First-principles data

We ran r2SCAN with spin–orbit coupling on the molybdenum oxide MoO₃ in Cmcm (remark: The undoped crystal's own electrons and holes change the coefficient by 10 μV/K or more up to 10¹⁸ per cm³ at 300 K, up to 10²⁰ at 600 K and up to 10²⁰ at 900 K, and the second set's often at heavier doping and lower temperature too. Those values, of which some even have their sign reversed, hang on the gap, and on giving electrons and holes the same relaxation time. r2SCAN usually makes a gap too narrow. HSE06 gives these bands a gap of 1.10 eV) and found that its Seebeck coefficient along c at zero doping and T = 300 K is -406 μV K⁻¹, its Seebeck coefficient along c at zero doping and T = 600 K is -219 μV K⁻¹ and its Seebeck coefficient along c at zero doping and T = 900 K is -161 μV K⁻¹.
When the tantalum sulfide TaS₅ in P2₁/m is calculated with r2SCAN with spin–orbit coupling (remark: The undoped crystal's own electrons and holes change the coefficient by 10 μV/K or more up to 10²¹ per cm³ at 300 K, up to 10²¹ at 600 K and up to 10²¹ at 900 K, and the second set's often at heavier doping and lower temperature too. Those values, of which some even have their sign reversed, hang on the overlap, and on giving electrons and holes the same relaxation time. r2SCAN can close a real gap. HSE06 gives these bands no gap), the intrinsic carrier concentration ni at T = 300 K is 4.3e+21 cm^-3, the intrinsic carrier concentration ni at T = 600 K is 4.3e+21 cm^-3 and the intrinsic carrier concentration ni at T = 900 K is 4.3e+21 cm^-3.
We ran r2SCAN on the calcium platinum gallium oxide Ca₂PtGaO₆ in P2₁/c (at T = 600 K) and found that its 50% thermal conductivity accumulation frequency is 76 1/cm and its 90% thermal conductivity accumulation frequency is 180 1/cm.
We ran HSE06 with spin–orbit coupling on positive charge carriers (holes) in Ru-Ga compound RuGa₃ in P4₂/mnm and found that its highest power factor normalised by the relaxation time at 600 K with a Seebeck coefficient of magnitude no less than 100 microvolts per K is 25 ×10¹⁰ W/(m K² s).
When CdInPSe in R3m is calculated with r2SCAN+rVV10 and r2SCAN, the wavenumber of the most intense infrared band is 307 1/cm, the IR intensity of the most intense mode is 550 km/mol, the ΣI_IR is 1089 km/mol and the maximum polar-mode LO frequency ωLO is 333 1/cm.
When the barium lanthanum indium sulfide Ba₂LaInS₅ in Cmc2₁ (at T = 600 K) is calculated with r2SCAN+rVV10, the median heat-carrier speed in the least thermally conductive direction is 1.3 km/s and the median heat-carrier lifetime in the least thermally conductive direction is 3.8 ps.
We ran r2SCAN with spin–orbit coupling on electrons as charge carriers in calcium zinc arsenide Ca₂Zn₂As₃ in C2/m (remark: The undoped crystal's own electrons and holes change the coefficient by 10 μV/K or more up to 10¹⁸ per cm³ at 600 K and up to 10¹⁹ at 900 K, and the second set's often at heavier doping and lower temperature too. Those values, of which some even have their sign reversed, hang on the gap, and on giving electrons and holes the same relaxation time. r2SCAN usually makes a gap too narrow. HSE06 gives these bands a gap of 0.80 eV) and found that its Seebeck coefficient (1e+18 cm⁻³ doping, 600 K) is -334 μV K⁻¹, its Seebeck coefficient (1e+19 cm⁻³ doping, 600 K) is -349 μV K⁻¹, its Seebeck coefficient (1e+20 cm⁻³ doping, 600 K) is -169 μV K⁻¹ and its Seebeck coefficient (1e+21 cm⁻³ doping, 600 K) is -35 μV K⁻¹.
We ran r2SCAN with spin–orbit coupling on positive charge carriers (holes) in SiO₂ in Ibam and found that its Seebeck coefficient (1e+18 cm⁻³ doping, 300 K) is 779 μV K⁻¹, its Seebeck coefficient (1e+19 cm⁻³ doping, 300 K) is 580 μV K⁻¹, its Seebeck coefficient (1e+20 cm⁻³ doping, 300 K) is 382 μV K⁻¹ and its Seebeck coefficient (1e+21 cm⁻³ doping, 300 K) is 186 μV K⁻¹.